[PBEsol] ZnSiN2 in P3m1: electron effective mass = 0.23 m_e
[PBE] ZrTe in P-6m2, +0.75% biaxial strain in the (0001) plane: mean Fermi velocity = 2.889 10⁵ m/s, energy relative to the unstrained cell = 0.837 meV/atom, mean in-plane stress, positive in tension = 0.857 GPa
[rev-vdW-DF2] molybdenum sulfide selenide (MoSeS) in P-3m1, +1.6% biaxial strain in the (0001) plane, other dimensions held: hole mass (harmonic mean over directions) = 0.819 m_e, energy relative to the unstrained cell = 6.883 meV/atom, mean in-plane stress, positive in tension = 3.711 GPa
[GW (G0W0@PBE)] hafnium oxide (HfO2) in Pa-3: computed band gap = 5.3 eV [measured: HfO2 (monoclinic, P21/c): band gap 5.7 eV]